DFT results

the gas-phase dissociative ionization e⁻ + SiCl2(NEt2) → SiCl(NEt2)⁺ + Cl + 2 e⁻; PBE0-D3(BJ)//ωB97X-D3(BJ) (remark: not checked against measurements); thermochemical threshold energy at 0 K: 11.00 eV
NH2(ads) on NiSi(111), mixed Ni–Si termination, A = 1.16 nm²; rev-vdW-DF2 (remark: not checked against measurements); mean formation energy per adsorbate (0.9 per nm², against NH3(g) and H2(g)): -1.04 eV; mean formation energy per adsorbate (3.5 per nm², against NH3(g) and H2(g)): -1.01 eV; mean formation energy per adsorbate (5.2 per nm², against NH3(g) and H2(g)): -0.96 eV; mean formation energy per adsorbate (6.9 per nm², against NH3(g) and H2(g)): -0.76 eV; mean formation energy per adsorbate (8.6 per nm², against NH3(g) and H2(g)): -0.63 eV; mean formation energy per adsorbate (10.4 per nm², against NH3(g) and H2(g)): -0.55 eV
gaseous ZnEt(tBu), name: (tert-butyl)(ethyl)zinc; binary-encounter-Bethe (BEB) theory on Hartree-Fock orbitals with an ωB97M-V threshold (remark: not checked against measurements); total electron-impact ionization cross section at 10 eV: 0.382 Å²; total electron-impact ionization cross section at 12 eV: 0.934 Å²; total electron-impact ionization cross section at 15 eV: 2.62 Å²; total electron-impact ionization cross section at 20 eV: 6.85 Å²; total electron-impact ionization cross section at 30 eV: 13.0 Å²; total electron-impact ionization cross section at 50 eV: 18.2 Å²
MoO2Cl2 adsorbed on tetragonal MoSi2(110) with mixed Mo/Si termination; RPBE//rev-vdW-DF2 (remark: the same calculation in rev-vdW-DF2 missed its lab check); adsorption energy (negative if bound): -1.93 eV; formation energy (against Mo(s), HCl(g), H2O(g) and H2(g)): -2.67 eV
gas-phase reaction Y(iBu)Cl2 → YCl2 + iBu; a collision-limit estimate on ωB97M-V//PBE0-D3(BJ) (remark: not checked against measurements); log10 of an upper bound on the high-pressure rate constant in s⁻¹ (200 °C): -12.4; log10 of an upper bound on the high-pressure rate constant in s⁻¹ (300 °C): -6.8; log10 of an upper bound on the high-pressure rate constant in s⁻¹ (400 °C): -2.8
bare bixbyite In2O3(111), reaction Hf(NMe2)4 → Hf(NMe2)3* + NMe2* (dissociative adsorption), 1.78 nm² cell; r2SCAN+rVV10; zero-point correction to the adsorption energy before reaction: 0.00 eV
gaseous W(CO)2(NO), name: dicarbonyl(nitrosyl)tungsten; ωB97M-V//ωB97X-D3(BJ) (remark: a ground state's spin is unsure; spin-contaminated); O 2p share of the extra electron's orbital in the relaxed anion: 26 %; W 5d share of the extra electron's orbital in the relaxed anion: 25 %; N 2p share of the extra electron's orbital in the relaxed anion: 19 %; W 6s share of the extra electron's orbital in the relaxed anion: 11 %; C 2p share of the extra electron's orbital in the relaxed anion: 6 %; C 2s share of the extra electron's orbital in the relaxed anion: 4 %
(2×2)-O_hcp/Ru(0001) at θ_O = 0.25, surface O atom (bonded to 3 Ru, and to Hf of the adsorbate; 0.1 Å above the adsorbate-free surface's top heavy atom) beside intact adsorbed Hf(OMe)4, at a coverage of 0.99/nm²; r2SCAN on r2SCAN+rVV10 geometries; Bader charge of O (ground state): -1.02 e; Bader charge of O (with the core hole, counting its charge): -0.73 e
AlN(10-10), with one NH2 on each top Al and one H on each top N, after adsorbing 2.2 HF per nm², cell area 0.93 nm²; r2SCAN+rVV10 (remark: from a provisional projection); mean F-Al ICOHP (added F bonded to 1 Al): -7.37 eV; mean F-Al bond order ICOBI (added F bonded to 1 Al): 0.57
3-layer stack of H-MoTe2 in AbA CaC AcA stacking, stacking written from the bottom layer up, anion sites capitalized; r2SCAN+rVV10 (remark: not checked against measurements); share of the conduction band minimum on layer 2 from the bottom: 52 %; share of the conduction band minimum on layer 3 from the bottom: 33 %
adsorbate-free Si0.5Ge0.5(100) with p(2×2) dimer buckling, reaction GeH4 → GeH3* + H*, supercell area of 1.22 nm²; r2SCAN+rVV10 (remark: one random arrangement of the alloy); length of the new Ge-Ge bond in the product: 2.42 Å; length of the new H-Si bond in the product: 1.50 Å
gaseous CoS2, name: cobalt disulfide; r2SCAN-D4//ωB97X-D3(BJ) (remark: the quartet is spin-contaminated, so the true gap may differ much; a ground state's spin is unsure); electronic energy of the quartet relative to the sextet: -0.08 eV
3C-SiC (F-43m) with Bi on 6.25% of the C sites (3.0×10²¹ cm⁻³), periodic array of neutral dopants, at the undoped r2SCAN lattice, no spin-orbit coupling; LAK on r2SCAN geometries (remark: not checked against measurements); spectral weight kept by the unfolded band (at the Fermi surface): 58 %; share of the band on Bi (at the Fermi surface): 10 %; share of the band on the replaced atom before doping (at the Fermi surface): 1.4 %
atomic F adsorbed on Ir(111) precovered with 2.9 I per nm², 1.03 nm² cell; rev-vdW-DF2; net Bader charge on the adsorbate: -0.63 e; work function change on adsorption: 0.21 eV; highest harmonic wavenumber of the adsorbate: 436 cm-1
interstitial hydrogen in amorphous indium gallium zinc oxide (In:Ga:Zn = 5:1:3), charge +1 (hydroxyl), O–In bond lengths 2.21, 2.25 and 2.37 Å, H to next O 1.63 Å; r²SCAN (remark: a learned potential made the glass; this method's wavenumbers just missed their lab check); harmonic O-H stretch wavenumber: 3003 cm-1; O-H bond length: 1.000 Å; Bader charge of H: 0.61 e
Fe5 cluster adsorbed on monolayer WSe2, best structure from the search, no reaction with the substrate; PBEsol (remark: the same calculation in r2SCAN+rVV10 missed its lab check); binding energy per atom against isolated adatoms (positive if bound): 1.14 eV; energy to detach one atom as an isolated adatom: 1.42 eV; energy per atom relative to the bulk metal: 2.40 eV; binding energy per atom against free atoms (positive if bound): 3.26 eV